DFT results

* amorphous SiO<sub>2</sub> with an amorphous HfO<sub>2</sub> overlayer, O atom (bonded to 3 Hf at 2.07 to 2.31 Å and 1 Ti at 2.67 Å; bonded to the added Ti; 1.6 Å into the amorphous HfO2 from the interface) at Ti on Hf's site (charge -4; spin moment 2 μB; at the interface) in a stack: PBEsol ΔSCF on HSE06 geometries (remark: atoms' shifts narrowly missed their lab check; one small model of the interface; includes a wider rearrangement of the stack; atoms move off their sites) initial-state term of the O 1s XPS chemical shift, measured from the mean peak position within the amorphous HfO<sub>2</sub> layer of the model without the defect -1.03 eV, core-hole relaxation contribution to the O 1s chemical shift vs. the defect-free a-HfO<sub>2</sub> interior average -0.20 eV
* monoclinic HfO<sub>2</sub> (P2<sub>1</sub>/c, #14), O-Zr pair (O<sub>i</sub>–Zr<sub>Hf</sub>), charge +2, atom: O with 2 O at 1.47 to 1.50 Å and 2 Hf at 2.27 to 2.61 Å, part of the defect: r2SCAN ΔSCF (remark: such values missed their lab check) initial-state component of the O 1s XPS chemical shift, referenced to the mean of all oxygen sites in the defect-free crystal 6.13 eV
* clean α-Al<sub>2</sub>O<sub>3</sub>(0001) surface, O atom (bonded to C, and to Al of the surface; accepting an H bond from O) of intact adsorbed acetylacetone (enol), coverage 0.73 per nm²: r2SCAN ΔSCF on r2SCAN+rVV10 geometries (remark: at best metastable, as a reacted form is lower) O 1s XPS shift due to initial-state effects, measured from the substrate's own peak 2.63 eV
* SiO2 on Si(110) (model 2), O atom (bonded to 2 Si at 1.62 to 1.65 Å with an angle of 150°; 3.5 Å from the defect's centre; 0.1 Å into the amorphous SiO2 from the interface) at a Si dangling bond (backed by three Si, a centre of the Pb family) (charge 0; spin moment 1 μB; 1.2 Å into the Si from the interface) in a stack: PBEsol ΔSCF on HSE06 geometries (remark: atoms' shifts narrowly missed their lab check; one small model of the interface) initial-state term of the O 1s XPS chemical shift, measured from the mean peak position within the amorphous SiO<sub>2</sub> layer of the model without the defect 0.07 eV, core-hole relaxation contribution to the O 1s chemical shift vs. the defect-free a-SiO<sub>2</sub> interior average -1.08 eV